First-principles data

* Ir (Fm-3m, no. 225), suspended 0.97 nm diameter [110]-oriented nanowire, 14 atoms in one repeat length: DFT (r2SCAN) (remark: magnetic here, unlike the bulk, perhaps spuriously; functionals differ widely on its moments) max. site magnetic moment 0.48 μB, min. on-site moment μ_min (negative if antiparallel to μ_max) -0.05 μB, summed site magnetic moments Σm_i per 14-atom cell 3.14 μB
* Co (Fm-3m, no. 225), suspended 0.48 nm diameter [100]-oriented nanowire, 6 atoms in one repeat length: DFT (PBEsol) max. site magnetic moment 1.88 μB, min. on-site moment μ_min (negative if antiparallel to μ_max) 1.74 μB, summed site magnetic moments Σm_i per 6-atom cell 11.00 μB